Compound	Space group	Functional	Real relative permittivity (n² − k²) at 633 nm	Imaginary part of the dielectric function at 633 nm
Sr2Zn4AlSi3	P-4m2, tetragonal	r²SCAN	15	18
Hf4GaN2	Cmcm, orthorhombic	r²SCAN	0.17	18
ScMgRhPd	F-43m, cubic	r²SCAN	-7.6	12
La2PtSe	P6_3/mmc, hexagonal	r²SCAN+rVV10	2.4	6.4
ZrPdIn	P-62m, hexagonal	r²SCAN	3.4	31
Mg3CuGa12	P4/mmm, tetragonal	r²SCAN	-45	19
Y6Se3S2	C2/m, monoclinic	r²SCAN	-7.6	9.1
SrRh2Cu	R3m	r²SCAN	4.7	22
CoPt	Pmma	r²SCAN	-11	33
CaYMgZn	P4mm, tetragonal	r²SCAN	-4.1	12
Zr2O	P-3m1	r²SCAN	2.0	18
ScPd9Zn2	P4/mmm, tetragonal	r²SCAN	4.6	22
Y5Rh6Zn	Immm, orthorhombic	r²SCAN	-4.3	12
Ta3Pd2Pt2	Cmmm, orthorhombic	r²SCAN	-5.6	25
PtGeSb	P21/c	r²SCAN	21	20
CaPtP	P-6m2	r²SCAN	-7.2	7.0